First-principles data

Formula	Case	Functional	Remark	Mean bond length ⟨r⟩ of the stretching bonds [Å]
H–Si(100)(2×1) with one Si–H bond per dimer atom	band of the Mo-Cl stretch of Cl bonded to Mo (mixed with the motion of the slab's own bonds; one mode per cell) at the reacting site after the step Si-H* + MoCl5 → Si-MoCl4* + HCl, 1.2 nm² supercell	DFT-PBEsol	the product may have lower forms	2.285
SiO2(101) (α-cristobalite, 4.9 single silanols/nm²)	band of the Mo-O stretch of OH bonded to Mo (one mode per cell) at the reacting site after the step O-MoCl4* + H2O + H2O → O-MoCl3(OH)* + HCl + H2O (earlier: MoCl5 binds at O-H and loses Cl as HCl), 1.6 nm² supercell	rev-vdW-DF2	the product may have lower forms	1.879